Crystal & Symmetry & Case & Functional & Result \\
\hline
NbCo₃ & - & (0001) film, thickness ≈ 14 Å, Rh substituted for the outermost Co & vdW-DF2 & work function 5.4 eV \\
InNiGe & F-43m & - & PET-OMat-S (machine-learned potential) & bulk modulus 96 GPa \\
ScHfRuCo & F-43m & nickel incorporated on the cobalt sublattice, 1-in-8 replacement & DFT-HSE06 & spin polarisation near the Fermi level 12.87 %; largest spin moment on one atom 1.595 μB \\
MoCu₃Se₄ & P-43m & - & DFT-r2SCAN & lattice constant a 5.606 Å \\